DFT (r2SCAN) gives the Sn_Ti substitutional defect at the (131) twin boundary in C54-type TiSi2 (Ti replaced by the solute 2.6 Å from the plane of the boundary, one solute every 0.73 nm², axes a, b, c in order of increasing length) (remark: not checked against measurements) a segregation energy from substitutional solution in the TiSi2 bulk (negative when the solute is bound) of 0.25 eV.

DFT (r2SCAN) predicts that Al substituting for Ti at the coincidence interface of C54 TiSi2(001) with N-terminated wurtzite AlN(000-1) (substituting on the most compressed Ti site, one solute atom per 0.79 nm², matched at 4:9 surface cells, rotated by 0.1°, AlN strained by 2.5% and 1.9%, with a the shortest axis and c the longest) (remark: not checked against measurements; an idealized interface, with no sites tried inside the AlN) has a segregation energy from substitutional solution in the TiSi2 bulk (negative when the solute is bound) of -1.86 eV.

DFT (r2SCAN) predicts that Sb substituting for Si at the coincidence interface of C54 TiSi2(001) with Ti-terminated TiN(111) (1 solute per 1.38 nm², 7:19 surface-cell coincidence, twist 4.2°, TiN strain -3.1% and -3.6%, axes set so that a < b < c) (remark: not checked against measurements; an idealized interface, with no sites tried inside the TiN; may not be fully relaxed; the host has moments that may be an artifact; the interface was relaxed in a higher electronic state) has an E_seg at the most stable segregation site, relative to a substitutional site in bulk TiSi2 (negative if bound) of -0.57 eV.

DFT (r2SCAN) predicts that the C54 TiSi2(001)/3C-SiC(111) (Si-terminated) coincidence interface with Ru at a substitutional Ti site (substituting on the most compressed Ti site, one solute atom per 0.59 nm², matched at 3:7 surface cells, rotated by 10.7°, SiC strained by 1.6% and 1%, with a the shortest axis and c the longest) (remark: not checked against measurements; an idealized interface, with no sites tried inside the SiC) has a segregation energy from substitutional solution in the TiSi2 bulk (negative when the solute is bound) of 0.21 eV.